Within r2SCAN+rVV10, the band of the O-H stretch of hydrogen-bonded OH bonded to two Zr (one mode per cell) at the reacting site after the step O-H* + HfCl4 → O-HfCl3* + HCl on hydroxylated m-ZrO₂(1̄11) with 4.5 bridging OH/nm² (1.3 nm² cell) (remark: such values missed their lab check in r2SCAN+rVV10; the product may have lower forms) is found to have a harmonic wavenumber of 3669 cm-1 and a harmonic wavenumber with D in place of H of 2671 cm-1.
The band of the skeletal bend at C bonded to O and Ru (mixed with the skeletal bend at Ru bonded to six C and O; the highest in wavenumber of 3 such; one mode per cell) at the reacting site after the step Ru(dmbd)(CO)3 → Ru(dmbd)(CO)2* + CO (dmbd = 2,3-dimethylbutadiene) on (0001)-oriented α-Al₂O₃ with a hydroxylated surface (15.3 bridging OH sites/nm²) (1.4 nm² cell) was studied in r2SCAN+rVV10 (remark: such values missed their lab check in r2SCAN+rVV10; the product may have lower forms), where its harmonic wavenumber equals 606 cm-1.